Calculated properties

Task: estimate the r2SCAN+rVV10 result for SrF2(111) (Fm-3m) covered by HfO2(111) (Fm-3m).
Answer: interfacial work of separation 0.64 J m⁻², closest atomic contact across the interface 2.09 Å and interface dipole potential 1.13 eV

Task: estimate the r2SCAN+rVV10 result for Ga2Te5(100) (I4/m) covered by Zr(10-10) (P63/mmc) (remark: this method failed a lab check: work of separation).
Answer: interfacial work of separation 2.89 J m⁻²

Q: What does r2SCAN+rVV10 give for ZrO2(110) (P21/c) covered by Li(110) (Im-3m) (remark: this method failed a lab check: work of separation)?
A: The interfacial work of separation is 1.34 J m⁻².

Q: What does r2SCAN+rVV10 give for P6/mmm NbAu2(10-10) on P21/m Pt6Si5(001)?
A: The interfacial work of separation is 4.05 J m⁻², the closest atomic contact across the interface is 2.61 Å and the work function of NbAu2 minus that of Pt6Si5 is -1.09 eV.

Task: estimate the r2SCAN+rVV10 result for Cu3Al(001) (Pmmn) covered by TaO2(100) (P42/mnm).
Answer: interfacial work of separation 1.14 J m⁻², closest atomic contact across the interface 1.77 Å and work function of TaO2 minus that of Cu3Al 0.59 eV

Q: What does r2SCAN+rVV10 give for P63/mmc Ti2AlN(0001) on Fd-3m MgSc2S4(100) (remark: this method failed a lab check: work of separation)?
A: The interfacial work of separation is 2.41 J m⁻².

Q: What does r2SCAN+rVV10 give for BeO(10-10) (P63mc) covered by Ti2AlN(0001) (P63/mmc) (remark: this method failed a lab check: work of separation)?
A: The interfacial work of separation is 1.68 J m⁻².

Q: What does r2SCAN+rVV10 give for Na(110) on NiGe(210) (MnP structure)?
A: The interfacial work of separation is 1.53 J m⁻², the work of adhesion (capped at twice the metal surface energy) is 0.53 J m⁻², the contact angle (CA) is 0 ° and the interfacial spacing d is 1.67 Å.

Q: What does r2SCAN+rVV10 give for PtSn2(111) (Fm-3m) covered by WB2(0001) (P63/mmc)?
A: The interfacial work of separation is 2.60 J m⁻², the closest atomic contact across the interface is 2.66 Å and the work function of WB2 minus that of PtSn2 is 0.59 eV.

Q: What does r2SCAN+rVV10 give for AuSn4(010) (Ccce) covered by HfB2(10-11) (P6/mmm)?
A: The interfacial work of separation is 1.88 J m⁻², the closest atomic contact across the interface is 2.34 Å and the work function of HfB2 minus that of AuSn4 is 0.05 eV.

Task: estimate the r2SCAN+rVV10 result for Fm-3m Al(110) on P-4m2 Si3Ge(112) [diamond structure (110)] (remark: this method failed a lab check: work of separation).
Answer: interfacial work of separation 1.90 J m⁻²

Q: What does r2SCAN+rVV10 give for F-43m BN(100) on R-3c Al2O3(11-23)?
A: The interfacial work of separation is 3.22 J m⁻², the closest atomic contact across the interface is 1.45 Å and the interface dipole potential is 1.76 eV.

Task: estimate the r2SCAN+rVV10 result for the KTaO3(110) (cubic perovskite structure)–Ru(0001) interface (remark: this method failed a lab check: a work of adhesion's change between two substrates).
Answer: interfacial work of separation 1.24 J m⁻², work of adhesion (capped at twice the metal surface energy) 1.24 J m⁻² and contact angle (CA) 128 °

Task: estimate the r2SCAN+rVV10 result for CuAlO2(01-12) (R-3m) covered by Ni3Si(110) (Pm-3m) (remark: this method failed a lab check: work of separation).
Answer: interfacial work of separation 1.62 J m⁻²

Task: estimate the r2SCAN+rVV10 result for LaRh2(111) (Fd-3m) covered by Ru(0001) (P63/mmc).
Answer: interfacial work of separation 3.31 J m⁻², closest atomic contact across the interface 2.63 Å and work function of Ru minus that of LaRh2 2.09 eV

Q: What does r2SCAN+rVV10 give for LuN(100) (Fm-3m) covered by PdS(001) (P42/m)?
A: The interfacial work of separation is 1.60 J m⁻², the closest atomic contact across the interface is 2.10 Å and the interface dipole potential is 1.66 eV.

Task: estimate the r2SCAN+rVV10 result for the LiF(110) (rock salt structure)–In(101) interface (remark: this method failed a lab check: a work of adhesion's change between two substrates).
Answer: interfacial work of separation 0.35 J m⁻², work of adhesion (capped at twice the metal surface energy) 0.35 J m⁻² and contact angle (CA) 109 °

Task: estimate the r2SCAN+rVV10 result for the ZnO(11−20) (wurtzite structure)–Ni(111) interface (remark: this method failed a lab check: a work of adhesion's change between two substrates).
Answer: interfacial work of separation 1.76 J m⁻², work of adhesion (capped at twice the metal surface energy) 1.76 J m⁻² and contact angle (CA) 107 °

Task: estimate the r2SCAN+rVV10 result for HoN(100) (Fm-3m) covered by Ga2O3(10-11) (R-3c).
Answer: interfacial work of separation 1.84 J m⁻², closest atomic contact across the interface 1.97 Å and interface dipole potential 2.63 eV

Q: What does r2SCAN+rVV10 give for MgAg(110) (Pm-3m) covered by Pd2Si(10-10) (P-62m)?
A: The interfacial work of separation is 2.41 J m⁻², the closest atomic contact across the interface is 2.49 Å and the work function of Pd2Si minus that of MgAg is 0.61 eV.

Task: estimate the r2SCAN+rVV10 result for Zr3AlN(010) (Cmcm) covered by Co2Si(100) (Pnma).
Answer: interfacial work of separation 5.09 J m⁻², closest atomic contact across the interface 2.41 Å and work function of Co2Si minus that of Zr3AlN 0.12 eV

Q: What does r2SCAN+rVV10 give for InN(10-10) (P63mc) covered by Ge(111) (Fd-3m)?
A: The interfacial work of separation is 2.06 J m⁻², the closest atomic contact across the interface is 1.95 Å and the interface dipole potential is 0.86 eV.

Task: estimate the r2SCAN+rVV10 result for HfO2(111) (Fm-3m) covered by CdTe(111)B (F-43m).
Answer: interfacial work of separation 0.45 J m⁻², closest atomic contact across the interface 2.15 Å and interface dipole potential -0.15 eV

Task: estimate the r2SCAN+rVV10 result for I4/mcm Ta2Ni(101) on Fm-3m TiN(100).
Answer: interfacial work of separation 3.32 J m⁻², closest atomic contact across the interface 1.96 Å and work function of Ta2Ni minus that of TiN 1.60 eV

Task: estimate the r2SCAN+rVV10 result for Al2O3(100) (C2/m) covered by NbRh3(110) (Pm-3m) (remark: this method failed a lab check: work of separation).
Answer: interfacial work of separation 1.28 J m⁻²

Q: What does r2SCAN+rVV10 give for the Ga2O3(010) (β-gallia structure)–Sn(100) interface (remark: this method failed a lab check: a work of adhesion's change between two substrates)?
A: The interfacial work of separation is 1.18 J m⁻², the work of adhesion (capped at twice the metal surface energy) is 1.18 J m⁻² and the contact angle (CA) is 10 °.

Task: estimate the r2SCAN+rVV10 result for RbDyS2(10-14) (R-3m) covered by ZnAs2(010) (P21/c).
Answer: interfacial work of separation 0.33 J m⁻², closest atomic contact across the interface 3.08 Å and interface dipole potential 0.15 eV

Q: What does r2SCAN+rVV10 give for P-3m1 PtSe2(0001) on Pm-3m VIr3(100)?
A: The interfacial work of separation is 2.35 J m⁻², the closest atomic contact across the interface is 2.35 Å and the work function of PtSe2 minus that of VIr3 is -0.28 eV.

Task: estimate the r2SCAN+rVV10 result for TiO2(100) (P42/mnm) covered by YMg(110) (Pm-3m) (remark: this method failed a lab check: work of separation).
Answer: interfacial work of separation 2.24 J m⁻²

Q: What does r2SCAN+rVV10 give for CoPt(001) (P4/mmm) covered by ScSe(100) (Fm-3m)?
A: The interfacial work of separation is 3.07 J m⁻², the closest atomic contact across the interface is 2.80 Å and the work function of ScSe minus that of CoPt is -2.06 eV.

Task: estimate the r2SCAN+rVV10 result for the Ta2C(01−12) (anti-CdI2 structure)–W(110) interface.
Answer: interfacial work of separation 4.34 J m⁻², work of adhesion (capped at twice the metal surface energy) 4.34 J m⁻², contact angle (CA) 84 ° and interfacial spacing d 2.07 Å

Q: What does r2SCAN+rVV10 give for Er2O2Se(0001) (P-3m1) covered by PbSe(111) (Fm-3m)?
A: The interfacial work of separation is 0.29 J m⁻², the closest atomic contact across the interface is 2.85 Å and the interface dipole potential is 0.01 eV.